Simulation summary

pristine (-111) facet of monoclinic-phase HfO2, ordered monolayer of the thiol C4H10S (R-SH → RS* + H*, R = butyl, H* on a surface anion), Γ = 2.29 molecules nm⁻², 1/cell; rev-vdW-DF2; number of gauche bonds in the tails: 0 per cell; mean number of bonds to the surface: 2 per molecule; mean bond length from the molecule's S to the surface's Hf: 2.72 Å
TiN (space group Fm-3m), free-standing 0.21 nm thick (100) film, 1 atomic layer; PBEsol on rescaled r2SCAN geometries (remark: this method missed its lab check on elements' work functions); work function: 3.78 eV
the Σ13 (431)[-111] symmetric tilt grain boundary in fcc Rh; r²SCAN; radius of the largest interstitial hole, to the nearest nucleus: 2.19 Å
vacuum-separated ZrO2 (100) slab containing 7 cation planes and constructed from the antipolar orthorhombic structure (space group Pbca), Miller indices referred to a 10.1 × 5.3 × 5.1 Å cell, clean surface; r2SCAN+rVV10 (remark: not checked against measurements; the k-mesh can miss a band edge); electron affinity (from the bulk band edge, face with the higher vacuum level): 3.45 eV; electron affinity (from the bulk band edge, face with the lower vacuum level): 3.34 eV
Si, Fe_i–Ge_Si, charge +1, spin 3/2, about Cs symmetry, nucleus: Si with 4 Si at 2.33 to 2.39 Å and 1 Fe at 2.47 Å, 2.47 Å from the atom with the most spin; DD-PBE0 on HSE06 geometries (remark: the isotropic part lacks core polarization); isotropic ²⁹Si hyperfine coupling a: 4.34 MHz; axial ²⁹Si hyperfine coupling b (A∥ = a + 2b): 1.11 MHz
Ta(NH2)I* dissociation to Ta(NH)I* + H* over ε-TaN(10-11) with N termination; optB88-vdW//rev-vdW-DF2 (remark: the same calculation in rev-vdW-DF2 missed its lab check); activation barrier from the adsorbed reactant: 0.91 eV
CrB-type BNb; RPBE + Boltzmann transport (remark: the same calculation in r2SCAN missed its lab check); phonon-limited resistivity at 673 K (along a): 35.2 μΩ cm; phonon-limited resistivity at 673 K (along b): 24.8 μΩ cm; phonon-limited resistivity at 673 K (along c): 23.1 μΩ cm; phonon-limited resistivity at 673 K (averaged over directions): 26.8 μΩ cm
gas-phase dissociative ionization e⁻ + SeCl(SMe) → SeCl⁺ + SMe + 2 e⁻; r2SCAN-D4//ωB97X-D3(BJ) (remark: not checked against measurements); thermochemical threshold energy at 0 K: 11.69 eV
Ru(0001) (clean surface), C atom (in C5O5W; bonded to O and W; one of 3 alike) of reacted W(CO)6 (split into C5O5W (on Ru) and CO (on Ru)), surface coverage 0.99 nm⁻²; r2SCAN+rVV10 (remark: other products may be lower); bond length C-O: 1.15 Å; bond length C-W: 2.02 Å; height above the adsorbate-free surface's top heavy atom: 3.2 Å
amorphous Si2N2O with 1.7 NH2, 3.4 OH and 3.4 NH per nm², band of the Si-O stretch of OH bonded to Si (the lower in wavenumber of 2 such; 2 modes per cell), 1.2 nm² cell; r2SCAN+rVV10 (remark: such values missed their lab check in r2SCAN+rVV10; one small patch, and a learned potential made the glass); harmonic wavenumber (intensity-weighted mean): 886 cm-1
amorphous carbon-doped silicon oxide (SiCOH) with a methyl/Si molar ratio of two thirds (represented by Si27C18O45H54), reaction Si-O + H2 → Si-H + H-O of one molecule with one Si-O bond, avg. over 3 typical bond sites; r2SCAN+rVV10 (remark: barely checked against measurements; the glass is a bond-switching model; probably about 0.2 eV too low, to judge by coupled cluster on molecules); transition-state energy (relative to the free gas and the empty glass): 2.71 eV; activation barrier (from the molecule's lowest state beside the bond): 2.79 eV
H atom loss from gaseous C2H to form C2, parent molecule: ethynyl radical; B2GP-PLYP-D3(BJ)//ωB97X-D3(BJ) (remark: not checked against measurements); bond dissociation energy at 0 K: 4.86 eV
HCl* → Cl* + H* on Cl-precovered Mo(110) (5.3 Cl atoms/nm²), surface cell area 1.12 nm²; rev-vdW-DF2 (remark: this method missed its lab check on clean surfaces' barriers; any barrier to entering the layer is left out; the saddle is mainly another motion than the bond's breaking); energy of the transition state relative to the gas-phase reactant: -0.09 eV
In-Ga-Zn oxide (amorphous, 1:1:4 metal atomic ratio), Zn atom (bonded to 4 O; 2.06 Å from the defect) at an O vacancy holding one H (charge +1; as H on metal; the missing O was bonded to 4 Zn; nearest metals Zn at 2.1 Å, Zn at 2.3 Å, Zn at 2.4 Å, Zn at 2.6 Å and Zn at 3.3 Å); HSE06 on r2SCAN geometries (remark: such values missed their lab check; a learned potential made the glass; includes a lasting rearrangement of the glass); quadrupole coupling C_Q of ⁶⁷Zn: 21.8 MHz
reaction PbCl2⁺(g) → PbCl⁺(g) + Cl(g); ωB97M-V//ωB97X-D3(BJ) (remark: not checked against measurements); dissociation energy at 0 K: 0.81 eV
near-interface O dangling bond bonded to three Hf for a-HfO2 on 1L-MoS2, depth in a-HfO2 = 1.5 Å, relative to interface 2; TASK (remark: one site in one model; a metastable level in HSE06; the defect moves or rebonds away from this site; the same calculation in HSE06 missed its lab check); transition level above valence band of monolayer MoS2 (+1/0): 0.35 eV
gas-phase ligand-exchange reaction Al(CH3)2Cl + SiH2Cl2 → Al(CH3)Cl2 + SiH2ClCH3; ωB97M-V//ωB97X-D3(BJ) (remark: not checked against measurements); reaction enthalpy at 298 K: -68.7 kJ/mol; Gibbs energy of reaction at 100 °C and 1 bar: -68.2 kJ/mol; Gibbs energy of reaction at 200 °C and 1 bar: -68.3 kJ/mol; Gibbs energy of reaction at 300 °C and 1 bar: -68.5 kJ/mol; Gibbs energy of reaction at 400 °C and 1 bar: -68.8 kJ/mol
reactant complex of the gas-phase ligand exchange IrCp(CO)2 + AlH3 → IrH(CO)2 + AlH2Cp, spin singlet; ωB97X-D3(BJ); Ir-C distance (bond that the reaction breaks): 2.23 Å; Ir-C Mayer bond order (bond that the reaction breaks): 1.85; Al-H distance (bond that the reaction breaks): 1.61 Å; Al-H Mayer bond order (bond that the reaction breaks): 0.93; Ir-H distance (bond that the reaction forms): 3.34 Å; Ir-H Mayer bond order (bond that the reaction forms): 0.00
T-phase (P4mm) PbTiO3 (001) layer between two grounded Pt (001) contacts, 17 cation planes thick, ending in PbO, fcc Pt strained to fit the film, abrupt single-domain model, with Ca in place of all the outermost cations at its top interface, polarized toward the top interface; r2SCAN+rVV10 (remark: not checked against measurements; carriers spilled into the film in r2SCAN+rVV10, so barriers and fields reflect a pinned band edge, not the interface); shift of the top interface's electron barrier from the stoichiometric interface's: -1.28 eV
bare α-quartz SiO2(0001), closed by siloxane bridges, band of the antisymmetric C-H stretch of CH3 bonded to C (mixed with the C-H stretch of CH2 bonded to C and N; the lower in wavenumber of 2 such; 8 modes per cell) at the reacting site after the step Hf(NEtMe)4 → Hf(NEtMe)3* + NEtMe*, cell area 1.4 nm²; r2SCAN+rVV10 (remark: not checked against measurements; the product may have lower forms); infrared intensity (per cell, field normal to the surface): 27 km/mol
bare NiSi(010), in the setting Pnma, whose b is the shortest axis, C atom (in CH3Zn; bonded to 3 H and Zn, and to Ni of the surface) of reacted ZnMe2 (split into CH3Zn (on Ni and Si) and CH3 (on Si)), coverage 0.89 per nm²; RPBE ΔSCF on r2SCAN+rVV10 geometries (remark: its lab check passed, but had no case like this; the thin slab distorts; the surface is metastable, as it has a lower form; other products may be lower); core-level C 1s binding energy (from the Fermi level, calibrated to one measured line): 283.36 eV
amorphous InGaZnO4, O atom (bonded to 1 In, 1 Ga and 2 Zn; 3.93 Å from the defect) at an O vacancy holding one H (charge -1; as H on metal; the missing O was bonded to 3 In and 1 Zn; nearest metals In at 2.1 Å, Zn at 2.3 Å, In at 2.5 Å, In at 2.8 Å and Ga at 3.0 Å); LAK on r2SCAN geometries (remark: such values missed their lab check; a learned potential made the glass; it may ionize in a larger cell; metals trap two of the electrons, and in HSE06 such forms are almost never as stable as charge +1; includes a lasting rearrangement of the glass); quadrupole coupling C_Q of ¹⁷O: -2.20 MHz
reaction Al(CH3)3* → Al(CH3)2* + CH3* on Al/Ni-terminated NiAl(110) precovered with 1.2 iPr-amd per nm², 1.64 nm² cell, iPr-amd: N,N'-diisopropylacetamidinate; harmonic transition-state theory on RPBE//rev-vdW-DF2 (remark: the saddle has no imaginary mode on a rigid slab; may be too fast, as any rise to the separated fragments isn't counted; the reactant is unbound in this method, so this means little); log10 of the forward rate constant in s⁻¹ (200 °C): 9.4; log10 of the forward rate constant in s⁻¹ (300 °C): 10.0; log10 of the forward rate constant in s⁻¹ (400 °C): 10.5
Ge vacancy near the interface of SiO2 on relaxed Si0.75Ge0.25(001), d_int = 7.9 Å in Si0.75Ge0.25 (interface #1), 1NN shell: 1 Ge, 3 Si; HISS (remark: one site in one model; one charge is only metastable; not converged with the cell's size; the same calculation in HSE06 missed its lab check); transition level above valence band of Si0.75Ge0.25 (-2/-3): 1.64 eV
the gas-phase dissociative ionization e⁻ + Zr(MeCp)2Me → Zr(MeCp)2 + CH3⁺ + 2 e⁻; ωB97M-V//ωB97X-D3(BJ) (remark: not checked against measurements); thermochemical threshold energy at 0 K: 12.76 eV
amorphous In-Ga-Zn oxide (In:Ga:Zn = 10:1:1), H atom (neighbours In at 1.80 Å (which has 4 O), In at 2.12 Å (5 O); nearest O at 2.27 and 2.66 Å) at an O vacancy holding one H (charge -1; as H on metal; the missing O was bonded to 4 In; nearest metals In at 1.7 Å, In at 1.9 Å, In at 2.2 Å, In at 3.1 Å and In at 3.7 Å); LAK on r2SCAN geometries (remark: such values missed their lab check, which had only other elements; a learned potential made the glass; it may ionize in a larger cell; metals trap two of the electrons, and in HSE06 such forms are almost never as stable as charge +1); quadrupole coupling C_Q of ²H: 0.067 MHz; field-gradient asymmetry η: 0.10
electron-impact fragmentation of TiClI gas into the cation TiI⁺ and the atomic anion Cl⁻; B2GP-PLYP-D3(BJ)//ωB97X-D3(BJ) (remark: not checked against measurements); thermochemical threshold energy at 0 K: 8.29 eV
the gas-phase reaction WOF2 → WF2 + O; ωB97M-V//PBE0-D3(BJ) (remark: not checked against measurements; unsure, as CCSD(T) disagrees; spin-orbit coupling is treated only roughly; a ground state's spin is unsure); reaction enthalpy at 298 K: 707.3 kJ/mol
gaseous NiH(dmap)⁻, anion of: (1-dimethylamino-2-propoxo)hydridonickel; ωB97M-V//ωB97X-D3(BJ); ground-state spin multiplicity: 2
amorphous In-Zn mixed oxide with a molar In-to-Zn ratio of 1:1, O atom (bonded to 3 In and 1 Zn; 2.72 Å from the defect) at an O vacancy holding two H (charge 0; as two H on metals; the missing O was bonded to 4 In; nearest metals In at 2.1 Å, In at 2.1 Å, In at 2.3 Å, In at 2.5 Å and In at 3.5 Å); r²SCAN (remark: such values missed their lab check; a learned potential made the glass; includes a lasting rearrangement of the glass; the sign means little, as η is near 1); quadrupole coupling C_Q of ¹⁷O: 1.53 MHz; field-gradient asymmetry η: 1
Co–Os pair (neutral atoms, isolated), lowest state found, head-on (180° c.m. scattering), c.m. energies; scalar-relativistic r2SCAN (remark: not checked against measurements); distance of closest approach (at 300 eV): 0.852 Å; distance of closest approach (at 1000 eV): 0.646 Å; distance of closest approach (at 3000 eV): 0.4711 Å
one Fe atom on free-standing monolayer h-BN with a 21.8° tilt boundary of pentagons and heptagons, with N-N bonds, at its deepest site; r2SCAN+rVV10; height above the sheet's mid-plane: -1.82 Å; Bader charge of Fe: 0.85 e; Hirshfeld moment of Fe: 1.97 μB; net spin moment: 2 μB; shortest Fe-N distance: 1.76 Å